Task: estimate the r²SCAN+rVV10 result for the etch step (*O)2SiF2 + HCl(g) → (*O)SiClF2 + *OH (HCl breaking the Si-O back bond; once the site has reacted with 1 HF) on amorphous SiO2 with 1.4 × 10¹⁴ free OH groups/cm² (site: Si, initial bonds: F 1.58 Å, F 1.58 Å, O 1.59 Å, O 1.60 Å, bond broken: 1.60 Å, cell area: 1.45 nm²) (remark: one patch of a glass that a learned potential made; one site of one small amorphous model; the surface is metastable, as it has a lower form; charges from the smooth valence density).
Answer: partial charge (Bader) on the reacting oxygen at the transition state -1.56 e, partial charge (Bader) on the reacting silicon at the transition state 3.23 e, partial charge (Bader) on the reacting chlorine at the transition state -0.64 e and partial charge (Bader) on the reacting hydrogen at the transition state 0.61 e

Q: What does r²SCAN+rVV10 give for the reaction O-H* + PCl3 → O-PCl2* + HCl on amorphous Al2O3 with 7.2 OH/nm² (1.11 nm² supercell) (remark: one patch of a glass that a learned potential made; other bonds change too; the slab has a lower form)?
A: The Bader net atomic charge of the reacting O at the saddle point is -1.37 e, the Bader net atomic charge of the reacting H at the saddle point is 0.62 e, the Bader net atomic charge of the reacting P at the saddle point is 1.43 e and the Bader net atomic charge of the reacting Cl at the saddle point is -0.53 e.

Q: What does r²SCAN+rVV10 give for the reaction O-[C6H11]* + MoCl5 → O-MoCl4* + [C6H11]Cl at a full inhibitor layer of 3-hexyne (bound by hexyne + H* → C6H11*; 2.5 per nm²) on amorphous HfO2 with 6.7 OH per nm² (1.19 nm² cell) (remark: an unconfirmed saddle; one patch of a glass that a learned potential made)?
A: The Bader net atomic charge of the reacting O at the saddle point is -1.06 e, the Bader net atomic charge of the reacting C at the saddle point is -0.36 e, the Bader net atomic charge of the reacting Mo at the saddle point is 2.26 e and the Bader net atomic charge of the reacting Cl at the saddle point is -0.53 e.